Computed values

[DFT (r2SCAN)] 4H-SiC, Vac(Si)–C(Si) center, on the hexagonal site of Si and the hexagonal site of Si, net spin 1 μB at charge +1 and 0 μB at charge 0 (remark: the same atoms are lower as another defect; may be a broken-symmetry spin state; the spin is unsure; this method missed its lab check): transition level ε(0/1+) measured from the VBM = 0.03 eV, transition level ε(0/1+) measured down from the CBM = 2.58 eV
[r2SCAN+rVV10 on r2SCAN geometries] additional palladium atom in the amorphous Si₃N₄ matrix, mean over cells' lowest sites (remark: not checked against measurements; a learned potential made the glass; the guest binds to a flaw of the glass in some cells): transition level ε(1+/2+) measured from the VBM = 0.36 eV, transition level ε(0/1+) measured from the VBM = 0.71 eV
[DD-r2SCAN] MgO, N(O), net spin 2 μB at charge +1 and 1 μB at charge 0: transition level ε(0/1+) measured from the VBM = 2.15 eV, transition level ε(0/1+) measured down from the CBM = 6.48 eV
[DD-r2SCAN] Si, Siᵢ–Sb(Si) center, net spin 0 μB at charge +1 and 1 μB at charge 0, in a metastable form at charge +1 and 0: transition level ε(0/1+) measured from the VBM = 0.84 eV, transition level ε(0/1+) measured down from the CBM = 0.30 eV
[r2SCAN with HSE06 band edges + a polaron self-interaction correction] ordered In₀.₂₅Al₀.₇₅P (P4̄3m), Ba(Al), an ordered alloy (remark: the host's gap may be too narrow; this method missed its lab check): transition level ε(1-/0) measured from the VBM = 1.08 eV, transition level ε(1-/0) measured down from the CBM = 1.32 eV
[r2SCAN with HSE06 band edges] rutile GeO2 (P42/mnm), Be on Ge's site (remark: may be too deep; the host's gap may be too narrow; the carriers probably lie mostly on the host's atoms): transition level ε(1-/0) measured from the VBM = 0.10 eV, transition level ε(1-/0) measured down from the CBM = 3.66 eV, transition level ε(2-/1-) measured from the VBM = 1.43 eV, transition level ε(2-/1-) measured down from the CBM = 2.33 eV
[hybrid DFT (HSE06)] m-HfO₂, Ti(Hf)–Mg(Hf) center, in its lowest form at each charge (remark: its two charges lie on unlike sites or axes; not checked against measurements): transition level ε(2-/0) measured from the VBM = 1.38 eV, pressure derivative of the (0/-2) level position above the valence-band maximum = 8 meV/GPa, d[EC − ε(0/-2)]/dP = -8 meV/GPa
[G0W0 from r2SCAN + r2SCAN relaxation energies] Si2CN4 (Aea2), H on N's site, on the 8b site with 1 C neighbours at a mean 1.21 Å (remark: an unsure finite-size correction; the carriers may be the host's own; a charge may not be stable; the host's gap may be too narrow; not converged with the cell's size; not checked against measurements): transition level ε(3-/2-) measured from the VBM = 6.17 eV
[hybrid DFT (HSE06)] CdTe, Teᵢ, net spin 0 μB at charge +2 and 1 μB at charge +1 (remark: the same atoms are lower as another defect): transition level ε(1+/2+) measured from the VBM = 0.10 eV, transition level ε(1+/2+) measured down from the CBM = 1.41 eV
[r2SCAN+rVV10 on r2SCAN geometries] additional ruthenium atom in the amorphous WO₃ matrix, mean over cells' lowest sites (remark: not checked against measurements; a learned potential made the glass; charge or spin leaves the guest in some cells): transition level ε(1+/2+) measured from the VBM = 2.41 eV
[r2SCAN with HSE06 band edges] Al8SbAs7 (F-43m), H on As's site, an ordered alloy, on the 24g site with 4 Al neighbours at a mean 2.47 Å: transition level ε(0/2+) measured from the VBM = 0.63 eV, transition level ε(0/2+) measured down from the CBM = 1.02 eV
[DFT (r2SCAN)] α-quartz SiO₂, Mg(Si)–F(O) center, net spin 1 μB at charge 0 and 0 μB at charge -1 (remark: this method missed its lab check): transition level ε(1-/0) measured from the VBM = 1.29 eV, transition level ε(1-/0) measured down from the CBM = 5.32 eV
[r2SCAN+rVV10 + spin-orbit coupling] MoS₂ (2H, freestanding monolayer, 4% biaxial tension) with Ti in place of one Mo atom (remark: such values missed their lab check): transition level ε(1-/0) measured from the VBM = 0.51 eV, transition level ε(1-/0) measured down from the CBM = 0.36 eV, defect level ε(0/-1) with respect to the vacuum level = -5.38 eV, transition level ε(2-/1-) measured from the VBM = 1.41 eV, transition level ε(2-/1-) measured down from the CBM = -0.53 eV, defect level ε(-1/-2) with respect to the vacuum level = -4.49 eV
[hybrid DFT (HSE06)] wurtzite GaN (P63mc), Be on Ga's site next to a vacancy of N, in its lowest form at each charge (remark: its two charges lie on unlike sites or axes; not checked against measurements): transition level ε(0/2+) measured from the VBM = 1.02 eV, pressure derivative of the (+2/0) level position above the valence-band maximum = -36 meV/GPa, d[EC − ε(+2/0)]/dP = 74 meV/GPa
[r2SCAN with HSE06 band edges] Cu2O (Pn-3m), Sc on Cu's site (remark: spin-orbit coupling matters here, and is left out; less sure for a partly filled d or f shell; may be too deep; only probably shallow): transition level ε(0/1+) measured from the VBM = 1.82 eV, transition level ε(0/1+) measured down from the CBM = 0.21 eV
[hybrid DFT (HSE06)] α-TeO₂ (P4₁2₁2), Ir(Te) (remark: spin-orbit coupling matters here, and is left out; less sure for a partly filled d or f shell; an unsure finite-size correction; the carriers may be the host's own; a charge may not be stable; the host's gap may be too narrow): transition level ε(5-/3-) measured from the VBM = 3.46 eV, transition level ε(5-/3-) measured down from the CBM = 0.74 eV
[DFT (r2SCAN)] ZnO, Na(Zn)–Ag(Zn) center, in its lowest form at each charge (remark: the pair may not be bound; not checked against measurements): transition level ε(2-/1-) measured from the VBM = 1.15 eV, pressure derivative of the (-1/-2) level position above the valence-band maximum = 5 meV/GPa, d[EC − ε(-1/-2)]/dP = 6 meV/GPa
[rev-vdW-DF2] V_Se–Ni_Pt defect complex in free-standing 1L 1T-PtSe₂ (remark: such values missed their lab check): transition level ε(2-/1-) measured from the VBM = 2.12 eV, transition level ε(2-/1-) measured down from the CBM = -0.81 eV, defect level ε(-1/-2) with respect to the vacuum level = -3.75 eV
[r2SCAN with HSE06 band edges] fluorite CeO₂, Rh(Ce) (remark: less sure for a partly filled d or f shell; r2SCAN misplaces the host's 4f levels; the host's gap may be too narrow): transition level ε(5+/6+) measured from the VBM = 0.43 eV, transition level ε(5+/6+) measured down from the CBM = 3.20 eV, transition level ε(4+/5+) measured from the VBM = 1.17 eV, transition level ε(4+/5+) measured down from the CBM = 2.46 eV, transition level ε(1+/4+) measured from the VBM = 1.20 eV, transition level ε(1+/4+) measured down from the CBM = 2.43 eV
[rev-vdW-DF2] chromium substituting for molybdenum next to one hydrogen adatom in free-standing monolayer 2H-MoTe₂ (remark: the same atoms are lower as another defect; its spin or shape changed in this method; such values missed their lab check): transition level ε(0/1+) measured from the VBM = 0.33 eV, transition level ε(0/1+) measured down from the CBM = 0.78 eV, defect level ε(+1/0) with respect to the vacuum level = -4.75 eV, transition level ε(1-/0) measured from the VBM = 1.01 eV, transition level ε(1-/0) measured down from the CBM = 0.10 eV, defect level ε(0/-1) with respect to the vacuum level = -4.07 eV
[DD-PBE0 on r2SCAN geometries] additional molybdenum atom in the amorphous GeS₂ matrix, mean over cells' lowest sites (remark: not checked against measurements; a learned potential made the glass; the guest binds to a flaw of the glass in some cells): transition level ε(0/1+) measured from the VBM = 1.08 eV
[DD-RSH-CAM] zinc-blende BN, Mnᵢ (remark: a lower state may be missing; less sure for a partly filled d or f shell; this method missed its lab check): transition level ε(1+/2+) measured from the VBM = 1.55 eV, transition level ε(1+/2+) measured down from the CBM = 4.99 eV, transition level ε(1-/1+) measured from the VBM = 5.40 eV, transition level ε(1-/1+) measured down from the CBM = 1.14 eV
[DD-RSH-CAM] ordered Mg₀.₂₅Zn₀.₇₅Se (P4̄3m), Bi(Zn), an ordered alloy (remark: spin-orbit coupling matters here, and is left out; a lower state may be missing): transition level ε(1+/2+) measured from the VBM = 0.38 eV, transition level ε(1+/2+) measured down from the CBM = 2.99 eV, transition level ε(0/1+) measured from the VBM = 2.53 eV, transition level ε(0/1+) measured down from the CBM = 0.84 eV, transition level ε(1-/0) measured from the VBM = 3.02 eV, transition level ε(1-/0) measured down from the CBM = 0.35 eV
[G0W0 from r2SCAN + r2SCAN relaxation energies] tetragonal MgF₂, Pb(Mg) (remark: spin-orbit coupling matters here, and is left out; the host's gap may be too narrow; not converged with the cell's size; not checked against measurements): transition level ε(0/1+) measured from the VBM = 4.17 eV, transition level ε(1-/0) measured from the VBM = 11.37 eV
[HISS] hafnon (HfSiO₄), Sb(Hf), net spin 1 μB at charge 0 and 0 μB at charge -1 (remark: one charge is never the lowest (negative U); this method missed its lab check): transition level ε(1-/0) measured from the VBM = 3.77 eV, transition level ε(1-/0) measured down from the CBM = 4.44 eV
[hybrid DFT (HSE06)] wurtzite BeO (P6₃mc), F(O), net spin 0 μB at charge +1 and 1 μB at charge 0 (remark: one charge is never the lowest (negative U)): transition level ε(0/1+) measured from the VBM = 8.21 eV, transition level ε(0/1+) measured down from the CBM = 1.35 eV
[DD-RSH-CAM] cubic La₂O₃, In(La), on the 8a site with 6 O neighbours at a mean 2.45 Å (remark: r2SCAN misplaces the host's 4f levels; the host's gap may be too wide): transition level ε(2-/0) measured from the VBM = 4.79 eV, transition level ε(2-/0) measured down from the CBM = 1.42 eV
[DD-PBE0 on r2SCAN geometries] additional gallium atom in the amorphous LaAlO₃ matrix, mean over cells' lowest sites (remark: not checked against measurements; a learned potential made the glass; charge or spin leaves the guest in some cells): transition level ε(0/1+) measured from the VBM = 5.00 eV
[r2SCAN with HSE06 band edges] B-Nb₂O₅ (C2/c), Ir(Nb) (remark: spin-orbit coupling matters here, and is left out; less sure for a partly filled d or f shell; the host's gap is unsure): transition level ε(3+/4+) measured from the VBM = 0.72 eV, transition level ε(3+/4+) measured down from the CBM = 3.34 eV, transition level ε(0/1+) measured from the VBM = 1.93 eV, transition level ε(0/1+) measured down from the CBM = 2.13 eV
[r2SCAN with HSE06 band edges] CuAu-I Ga₀.₅Al₀.₅As, Ni(Al), an ordered alloy (remark: less sure for a partly filled d or f shell; this method missed its lab check): transition level ε(1-/0) measured from the VBM = 0.69 eV, transition level ε(1-/0) measured down from the CBM = 1.16 eV
[hybrid DFT (HSE06)] BiSbTe₃ (P2/m), Siᵢ, an ordered alloy (remark: an unsure finite-size correction; a lower state may be missing; spin-orbit coupling matters here, and is left out; a less sure level; this method missed its lab check): transition level ε(2+/4+) measured from the VBM = 0.47 eV, transition level ε(2+/4+) measured down from the CBM = 0.17 eV
[DD-RSH-CAM] Al₇BN₈ (Cm), Taᵢ, an ordered alloy (remark: a lower state may be missing; the guest may have taken a host atom's site; spin-orbit coupling matters here, and is left out; less sure for a partly filled d or f shell; this method missed its lab check): transition level ε(2+/3+) measured from the VBM = 3.09 eV, transition level ε(2+/3+) measured down from the CBM = 2.81 eV, transition level ε(0/2+) measured from the VBM = 3.47 eV, transition level ε(0/2+) measured down from the CBM = 2.42 eV